Q: What does r²SCAN give for nickel substituting for scandium at the Σ3 (112)[1$\bar{1}$0] symmetric tilt grain boundary in L1_2 Al$_{3}$Sc (solute on the roomiest Sc site, 1.64 nm² of boundary per solute atom) (remark: not checked against measurements; the solute relaxes over 1 Å off that site)?
A: The segregation energy from a substitutional site in bulk Al3Sc (negative if bound) is -1.03 eV.